According to LDA, intermetallic Nb₅Ru in Cmmm (+4.5% shear strain between [001] and [100]) has a density of states within about 0.2 eV of the Fermi level of 0.783 states/eV per atom.
According to LDA (VWN), hcp copper has a density of states within about 0.2 eV of the Fermi level of 0.324 states/eV per atom and a mean Fermi velocity of 9.965 10⁵ m/s.
According to vdW-DF, lanthanum iridium indium silicide (La₂Ir₃InSi₄) in P4̄m2 (at 1.5 GPa) (remark: doubtful) has a density of states within about 0.2 eV of the Fermi level of 0.616 states/eV per atom.
According to PBEsol, Au4Pt3 in Imm2 has a density of states within about 0.2 eV of the Fermi level of 0.767 states/eV per atom.
According to revTPSS, Sc₄AsTe₄ in I4/m has a density of states within about 0.2 eV of the Fermi level of 0.385 states/eV per atom.
According to LDA, vanadium osmium silicide (V₅OsSi₂) in P4̄m2 has a density of states within about 0.2 eV of the Fermi level of 0.503 states/eV per atom.
At the r²SCAN level, hafnium manganese phosphide (HfMn₂P₂) in I4/mmm shows a density of states within about 0.2 eV of the Fermi level of 0.646 states/eV per atom, a shear modulus (Hill average) of 110.1 GPa, a Young's modulus (Hill average) of 283.0 GPa, an elastic constant C11 of 370.5 GPa, an elastic constant C12 of 134.8 GPa and an elastic constant C13 of 152.2 GPa.
At the HSE06 level, scandium titanium phosphide (ScTiP₂) in R3̄m (on the lattice of ScHfP2) shows a density of states within about 0.2 eV of the Fermi level of 0.443 states/eV per atom and a mean Fermi velocity of 5.441 10⁵ m/s.
According to PBEsol, Ni₃In₂Se₂ shandite (-1% uniaxial strain along [1-100]) has a density of states within about 0.2 eV of the Fermi level of 0.529 states/eV per atom, an energy relative to the unstrained cell of 0.473 meV/atom and a uniaxial stress, positive in tension of -0.881 GPa.
At the optPBE-vdW level, intermetallic V₅MoRu₄ in P4/mmm shows a density of states within about 0.2 eV of the Fermi level of 1.316 states/eV per atom.
At the r²SCAN level, tantalum niobium boride (TaNb₃B₄) in Pm3̄m shows a density of states within about 0.2 eV of the Fermi level of 0.208 states/eV per atom.
According to r²SCAN, TiNb₃CN₃ in P3m1 (+0.8% biaxial strain in the (0001) plane) has a density of states within about 0.2 eV of the Fermi level of 0.426 states/eV per atom, an energy relative to the unstrained cell of 1.066 meV/atom and a mean in-plane stress, positive in tension of 1.991 GPa.
According to LAK, tetragonal chromium monoboride in I4₁/amd (at 10 GPa) has a density of states within about 0.2 eV of the Fermi level of 0.462 states/eV per atom.
At the TM level, intermetallic Mg₂GaAl₂ in P2/m shows a density of states within about 0.2 eV of the Fermi level of 0.373 states/eV per atom.
According to AM05, Pt2Si3 in P63/mmc (at 12 GPa) has a density of states within about 0.2 eV of the Fermi level of 0.253 states/eV per atom.
At the r²SCAN level, InGa2 in I4/mmm (remark: doubtful) shows a density of states within about 0.2 eV of the Fermi level of 0.356 states/eV per atom and a mean Fermi velocity of 12.77 10⁵ m/s.
At the r²SCAN+D3(BJ) level, In₄NPAs₂ in P3m1 shows a density of states within about 0.2 eV of the Fermi level of 0.080 states/eV per atom.
At the AM05 level, Co2SiGe in P21 (on the lattice of Ru2SiGe) shows a density of states within about 0.2 eV of the Fermi level of 0.630 states/eV per atom.
At the PBEsol level, Zr3PdNiCuAl3 in P-6 (+1.5% biaxial strain in the (11-20) plane, other dimensions held) shows a density of states within about 0.2 eV of the Fermi level of 0.632 states/eV per atom, an energy relative to the unstrained cell of 7.220 meV/atom and a mean in-plane stress, positive in tension of 4.467 GPa.
According to PBEsol, intermetallic MoNi₄Cu in I422 has a density of states within about 0.2 eV of the Fermi level of 0.991 states/eV per atom.
At the HSE06 level, titanium ruthenium cobalt antimonide (Ti₂RuCoSb₂) in R3m shows a density of states within about 0.2 eV of the Fermi level of 0.536 states/eV per atom.
At the MS1 level, zirconium nitride (Zr₃N) in P6₃22 (remark: doubtful: the average over energy may be far from the value at the Fermi level itself, and can even change the other way) shows a density of states within about 0.2 eV of the Fermi level of 0.566 states/eV per atom.
At the rev-vdW-DF2 level, intermetallic AuIn in Pnma shows a density of states within about 0.2 eV of the Fermi level of 0.279 states/eV per atom.
According to PBEsol, sodium hexafluoroiridate(IV) in P3̄1m (+1% biaxial strain in the (0001) plane) has a density of states within about 0.2 eV of the Fermi level of 0.840 states/eV per atom, a spin polarisation near the Fermi level of -98.08 %, a largest spin moment on one atom of 0.554 μB, an energy relative to the unstrained cell of 0.487 meV/atom and a mean in-plane stress, positive in tension of 0.551 GPa.
At the r²SCAN level, Ni3Pt2Ag in Cm shows a density of states within about 0.2 eV of the Fermi level of 0.832 states/eV per atom, a spin polarisation near the Fermi level of -64.00 % and a largest spin moment on one atom of 0.929 μB.
At the SG4 level, Nb3Ru in Pm-3n shows a density of states within about 0.2 eV of the Fermi level of 0.716 states/eV per atom.
According to PBEsol, intermetallic Pt₃Sn in Pmmn (on the lattice of Ni3Sn) has a density of states within about 0.2 eV of the Fermi level of 0.324 states/eV per atom.
According to v2-sregTM, WCo7 in Fm-3m (+1% biaxial strain in the (001) plane) has a density of states within about 0.2 eV of the Fermi level of 0.833 states/eV per atom, a spin polarisation near the Fermi level of -70.70 % and a largest spin moment on one atom of 2.027 μB.
According to LDA (VWN), intermetallic TiMnPt₂ in P4/mmm (on the lattice of ZrMnPt2) has a density of states within about 0.2 eV of the Fermi level of 0.727 states/eV per atom, a mean Fermi velocity of 3.280 10⁵ m/s, a spin polarisation near the Fermi level of -65.96 % and a largest spin moment on one atom of 3.127 μB.
According to BEEF-vdW, intermetallic Cu₄MgSn in C2/m has a density of states within about 0.2 eV of the Fermi level of 0.253 states/eV per atom.
At the MGGAC level, scandium titanium carbide (Sc₂TiC₂) in C2/m shows a density of states within about 0.2 eV of the Fermi level of 0.202 states/eV per atom.
According to HISS, Ba2Au3Sn4As in P-4m2 has a density of states within about 0.2 eV of the Fermi level of 0.340 states/eV per atom.